First-principles data

CoRuSi2(001) [P21], 13.7 Å thick film by DFT-LDA -> work function Φ 4.7 eV
fully lithiated graphite (LiC6), (10-10) surface plane, 3.7 Å thick film by DFT (PBE) -> work function Φ 6.2 eV
MoSSe, Cl replacing Se in a sheet, dopant: Cl, 8.33% by DFT (PBEsol) (remark: doubtful) -> work function Φ 4.0 eV
HfTi2N2O [I4mm], (110) surface, 6.5 Å film by DFT (PBEsol) -> work function Φ 2.4 eV